Calculated properties

rev-vdW-DF2 gives Nb(N(CH$_{3}$)$_{2}$)3 → Nb(N(CH$_{3}$)$_{2}$)2 + N(CH$_{3}$)$_{2}$ (all species adsorbed, NbSi$_{2}$(10-12), Si termination) (remark: the surface itself rearranges; the barrier may be too low, as DFT didn't follow the whole path) a length of the breaking Nb-N bond in the transition state of 3.99 angstrom, a magnitude of the imaginary frequency at the transition state in the rigid-slab approximation of 86 cm-1, a net adsorbate charge at the transition state from Bader analysis of -0.29 e and a ΔZPE‡ (forward) of -0.07 eV.